Computed values

[PBEsol ΔSCF on r2SCAN+rVV10 geometries] amorphous SiO2 with 4.1 OH per nm², O atom (in a molecule with no bond to the surface; bonded to H and C; donating an H bond to O) of intact adsorbed EtCOOH, coverage 0.69 per nm² (remark: its lab check passed, but had no case like this; one small patch, and a learned potential made the glass; the surface is metastable, as it has a lower form): O 1s XPS peak position on a binding-energy scale zeroed at the adsorbate-free surface's vacuum level and calibrated with one measured line = 539.13 eV, oxygen 1s core-electron binding energy shift (ΔCEBE) from the same level in the substrate = 0.96 eV